Q: What does SCAN give for Cs2SnPbSe6 (P1) (remark: doubtful: it includes the strain energy of another functional's geometry)?
A: The energy of mixing from CsSnSe3 and CsPbSe3 in the P-1 structure is 24.58 meV/atom.